r2SCAN meta-GGA gives monoclinic IrAgS₂ (space group P2₁/m) a mean longitudinal polar phonon of 24 meV.
r2SCAN+rVV10 and r2SCAN gives monoclinic SiS₂ (space group P2₁/c) a mean longitudinal polar phonon of 60 meV.
r2SCAN meta-GGA predicts that monoclinic ScAgSrSe₃ (space group P2₁/m) has a mean longitudinal polar phonon of 27 meV.
r2SCAN meta-GGA predicts that tetragonal GaInN₂ (space group I-42d) has a mean longitudinal polar phonon of 79 meV.
r2SCAN+rVV10 and r2SCAN predicts that rhombohedral YLa₃S₆ (space group R-3) has a mean longitudinal polar phonon of 38 meV.
r2SCAN+rVV10 and r2SCAN predicts that vacancy-ordered double perovskite Rb2PdCl6 (space group Fm-3m) has a mean longitudinal polar phonon of 15 meV.
r2SCAN meta-GGA predicts that orthorhombic AuLaOTe (space group Cmme) has a mean longitudinal polar phonon of 33 meV.
r2SCAN+rVV10 and r2SCAN gives rhombohedral LuRbS₂ (space group R-3m) a mean longitudinal polar phonon of 35 meV.